formula & case & method & remark & result \\
\hline
α-cristobalite SiO$_2$(101) surface with 4.9 single silanol groups per nm² & band of the O-H stretch of weakly hydrogen-bonded OH bonded to Si (the lower in wavenumber of 2 such; 2 modes per cell) at the reacting site before the step O-H* + SiMe2(NMe2)2 → O-SiMe2(NMe2)* + HNMe2, lateral cell size 1.6 nm² & r2SCAN+rVV10 & not checked against measurements & infrared intensity per cell for polarization perpendicular to the surface 35 km/mol \\
one-third dissociated H$_2$S monolayer on zinc-blende ZnS(110) (one molecule per surface Zn, fragments SH and H) & band of the S-H stretch of SH bonded to Hf and Zn (2 modes per cell) at the reacting site after the step S-H* + HfCl4 → S-HfCl3* + HCl, lateral cell size 1.2 nm² & DFT (PBEsol) & not checked against measurements; the product may have lower forms; rough, from few k-points & infrared band strength per cell, summed over the two in-plane axes 5.1 km/mol \\